DFT results

TiIrCu2 (space group P4/nmm) was studied in r2SCAN, where its density equals 11.37 g/cm³, its mean distance to the nearest neighbour equals 2.526 Å, its lattice constant a equals 3.130 Å, its lattice constant c equals 10.95 Å and its mean distance from the Ir site to its 10 nearest neighbours equals 2.653 Å.